Calculations on a free-standing (010) slab of monoclinic (P21/c) ZrO2 with 6 cation layers (1×2 cell, bare) with r2SCAN+rVV10 (remark: not checked against measurements) yield a surface stress fxx (x along the 5.13 Å cell edge, tensile > 0) of 0.88 N/m, a surface stress τ transverse to the 5.13 Å unit-cell edge (τ > 0 tensile) of 4.65 N/m and an absolute value of the shear surface stress τxy with x parallel to the 5.13 Å lattice vector of 0.49 N/m.